DFT results

According to rSCAN, ordered Hf0.25Zr0.75O2 (P-4m2, #115) has a mean atomic volume of 11 Å3/atom. At the PBE+SOC level, an isolated sheet of PtSe2 (both in-plane lattice constants changed by -1.5%) shows a strain energy of 5.937 meV per atom and a mean in-plane 2D stress (positive = tensile) of -1.486 N/m. According to r2SCAN, MgSnN2 (P3m1, #156) has a lowest Γ-point phonon frequency excluding acoustic modes (imaginary reported as negative) of 134.3 cm⁻¹. At the rSCAN level, ordered W0.5Mo0.5N (P-3m1, #164) (under uniaxial strain of -1.5% in the [0001] direction) shows a DOS within ~0.2 eV of E_F of 0.422 states/eV per atom and a Fermi velocity averaged over the Fermi surface of 7.573 10⁵ m/s. According to PBE, AgBS2 (I-42d, #122) has a heat of formation of -0.2 eV/atom. According to PET-OMAD-S (machine-learned potential), Ag6GaSb (P-6m2, #187) has a second-order elastic constant C44 of 4.27 GPa. At the PBE level, EuRu2GaAs (I4mm) (+0.75% biaxial strain in the (001) plane) (remark: doubtful) shows a DOS within ~0.2 eV of E_F of 1.163 states/eV per atom and a spin polarization ratio near the Fermi energy of 57.24 %. At the PET-OMat-S (machine-learned potential) level, In3PSb2 (P3m1) (remark: without LO-TO splitting) shows a highest phonon wavenumber at q = 0 (without LO–TO splitting) of 278 cm⁻¹. According to SCAN, Y2MoN2O2 (P-6m2, #187) has a DOS within ~0.2 eV of E_F of 0.183 states/eV per atom and a highest spin moment of any atom of 1.038 μB. At the PBEsol level, rocksalt TiN (Fm-3m, #225) (+1.5% [111] uniaxial strain, lateral dimensions fixed) shows an avg. NN distance r_NN of 2.113 Å, a distance from titanium to the closest atom in its first coordination shell of 2.113 Å and a longest Ti–neighbour distance in the first coordination sphere of 2.113 Å. According to PBE, ordered InAs0.75P0.25 (P-43m, #215) has a unit-cell parameter a of 6.133 Å, a ρ of 5.147 g/cc and an avg. NN distance r_NN of 2.633 Å. According to CHGNet 0.3.0 (machine-learned potential), HfWO5 (I4mm, #107) has a lowest Γ-point phonon frequency excluding acoustic modes (imaginary reported as negative) of -149.6 cm⁻¹. According to r2SCAN, cinnabar-type CdTe (P3121) has a heat of formation of -0.5 eV/atom. When CdTe (F-43m) is measured, the formation enthalpy is -24 kcal/mol (300 K). According to EAM (force field), CuAl (P-6m2, #187) (-2.25% [0001] uniaxial strain, lateral dimensions fixed) has a strain energy of 4.652 meV per atom and a tension-positive uniaxial stress of -5.171 GPa. At the PW91 level, Nb2Mo4IrPt (Pm) (+1.6% uniaxial strain along [010]) shows a mean atomic volume of 16 Å3/atom. According to GFN1-xTB (tight binding), ordered Sn0.125Si0.375Ge0.5 (Pmm2, #25) (+2% biaxial strain parallel to (001)) (remark: without LO-TO splitting) has a highest phonon wavenumber at q = 0 (without LO–TO splitting) of 330 cm⁻¹. According to SevenNet-0 (machine-learned potential), ordered Ta0.5Nb0.5N (P3m1, #156) has a G_H of 48.25 GPa, a Hill-averaged Young's modulus of 134.4 GPa, a second-order elastic constant C11 of 262.2 GPa, a second-order elastic constant C12 of 155.9 GPa, a second-order elastic constant C13 of 163.0 GPa and a second-order elastic constant C33 of 456.7 GPa. According to WC, MgGeN2 (R3m, #160) (-1.6% biaxial strain parallel to (0001)) has a strain energy of 6.297 meV per atom and a mean in-plane normal stress in the tension-positive convention of -5.290 GPa. According to r²SCAN+D3(BJ)-ATM, WSeTe (P6_3mc, #186) (-2.25% biaxial strain parallel to (0001)) has a lowest Γ-point phonon frequency excluding acoustic modes (imaginary reported as negative) of 21.22 cm⁻¹ and an orientationally averaged electronic relative permittivity ε_r,∞ of 13.06. At the PBEsol level, Ga3Al3P4As2 (Pmm2, #25) (under uniaxial strain of +2% in the [010] direction) shows a strain energy of 3.088 meV per atom and a tension-positive uniaxial stress of 2.306 GPa. According to PBEsol, an isolated sheet of ordered Sb2Se1.5Te1.5 (both in-plane lattice constants changed by +4.5%) has a strain energy of 28.18 meV per atom and a mean in-plane 2D stress (positive = tensile) of 3.161 N/m. At the PET-OMat-S (machine-learned potential) level, Co6HfZr2Si6 (C2/m) (-0.75% uniaxial strain along [100]) shows a strain energy of 0.600 meV per atom and a tension-positive uniaxial stress of -1.914 GPa. According to PBE, AgAu3S2 (C2/m, #12) (remark: doubtful: the gap is so narrow that the bands may be inverted) has a m_e* of 0.32 mₑ. According to LDA, ordered Hf0.5Ti0.5Si0.5Ge0.5O4 (I-4m2, #119) has a ρ of 6.071 g/cc, an avg. NN distance r_NN of 1.735 Å, a unit-cell parameter a of 6.413 Å, a lattice constant c of 6.053 Å and an avg. NN distance at the Ti site (8 neighbors) of 2.110 Å.